[MACE-MPA-0 (machine-learned potential)] Ir2Pt2Ni3Al7 in P4/mmm, no. 123: lowest optical-branch frequency at the BZ center (negative for an imaginary mode) = 40.62 cm^-1
[PBEsol] TaZr2C in Cmmm, no. 65: lowest optical-branch frequency at the BZ center (negative for an imaginary mode) = 128.0 cm^-1
[HSE06] TaCu2Al in P4/mmm, no. 123: lowest optical-branch frequency at the BZ center (negative for an imaginary mode) = 133.2 cm^-1
[PET-OMat-S (machine-learned potential)] YNi2Ga in P6_3/mmc, no. 194: lowest optical-branch frequency at the BZ center (negative for an imaginary mode) = 78.74 cm^-1
[PET-OMat-S (machine-learned potential)] Sc2MnZrO6 in R3: lowest optical-branch frequency at the BZ center (negative for an imaginary mode) = 145.5 cm^-1
[PET-OMAD-S+D3(BJ) (machine-learned potential)] AlPSiS in P3m1: lowest optical-branch frequency at the BZ center (negative for an imaginary mode) = 73.29 cm^-1
[rVV10] VPtSe2Te2 in P-3m1, no. 164: lowest optical-branch frequency at the BZ center (negative for an imaginary mode) = 29.31 cm^-1
[MACE-MPA-0 (machine-learned potential)] Pb2HgS3 in I4/mmm, no. 139: lowest optical-branch frequency at the BZ center (negative for an imaginary mode) = -73.36 cm^-1
[HSE06+D3(BJ)] C8H8Br4 in P21/c, at 1 GPa: lowest optical-branch frequency at the BZ center (negative for an imaginary mode) = 32.51 cm^-1
[r²SCAN] Pt3Rh2Al in Cmmm, no. 65: lowest optical-branch frequency at the BZ center (negative for an imaginary mode) = 50.80 cm^-1
[r²SCAN] Mn2O3 in R-3, no. 148, -2% (0001) biaxial strain: lowest optical-branch frequency at the BZ center (negative for an imaginary mode) = -63.36 cm^-1
[r²SCAN] In2GaAlSb4 in Amm2, +1% biaxial strain in the (001) plane, other dimensions held: lowest optical-branch frequency at the BZ center (negative for an imaginary mode) = 36.38 cm^-1
[SevenNet-0 (machine-learned potential)] PbMgAsO4F in C2/c: lowest optical-branch frequency at the BZ center (negative for an imaginary mode) = 31.82 cm^-1
[PET-MAD-S 1.6 (machine-learned potential)] HfIn2F8 in C2/m, no. 12: lowest optical-branch frequency at the BZ center (negative for an imaginary mode) = 35.55 cm^-1
[PBEsol] MgTi3Ir2NiIn2 in Amm2, no. 38: lowest optical-branch frequency at the BZ center (negative for an imaginary mode) = 73.53 cm^-1
[MACE-MPA-0 (machine-learned potential)] TaTi2 in P6_3/mmc, no. 194 (remark: doubtful: it relaxed to a cell whose proportions differ from the given one's by over 8%): lowest optical-branch frequency at the BZ center (negative for an imaginary mode) = -79.23 cm^-1
[GFN1-xTB (tight binding)] Pb4SnSe2Te3 in I4mm, no. 107: lowest optical-branch frequency at the BZ center (negative for an imaginary mode) = -51.48 cm^-1
[PET-MAD-S 1.6+D3(BJ) (machine-learned potential)] RbCdInCl6 in P312, no. 149: lowest optical-branch frequency at the BZ center (negative for an imaginary mode) = 45.77 cm^-1
[SevenNet-l3i5 (machine-learned potential)] ordered Pd3In0.5Al0.25Ga0.25 in I4/mmm, no. 139: lowest optical-branch frequency at the BZ center (negative for an imaginary mode) = 31.12 cm^-1
[PBEsol] CaCoPdGe2 in I-4m2, no. 119: lowest optical-branch frequency at the BZ center (negative for an imaginary mode) = 111.2 cm^-1
[PET-OMat-S (machine-learned potential)] Ti3Ru4Ni2Al3 in P3m1, no. 156: lowest optical-branch frequency at the BZ center (negative for an imaginary mode) = 100.3 cm^-1
[PBEsol] VMnPd6 in P4/mmm: lowest optical-branch frequency at the BZ center (negative for an imaginary mode) = 71.49 cm^-1
[PBEsol] Sr4BiBr5 in C2/m: lowest optical-branch frequency at the BZ center (negative for an imaginary mode) = 26.18 cm^-1
[PBEsol] Na2BaSiSe4 in I-42m, no. 121: lowest optical-branch frequency at the BZ center (negative for an imaginary mode) = 58.23 cm^-1, relative permittivity εr (electronic contribution, averaged over directions) = 5.120, long-wavelength index of refraction (isotropic average) = 2.263, birefringence (ne − no) = 0.064